Calculated properties

[DFT-r2SCAN] W3Ta8Mo [Immm], under 4 GPa (remark: without LO-TO splitting): top zone-centre optical mode = 223 1/cm
[PET-OMat-S (machine-learned potential)] Mg2InN [R-3m] (remark: without LO-TO splitting): top zone-centre optical mode = 474 1/cm
[DFT-r2SCAN] Cd2OSe [Fdd2], constrained to the Mn2OSe lattice: average nearest-neighbor distance = 2.164 Å, ⟨d⟩ from the Cd site to its 2 NNs = 2.062 Å
[vdW-DF3-opt2] KLiBeTe2 [P3m1]: Debye temperature derived from elastic moduli = 222.8 K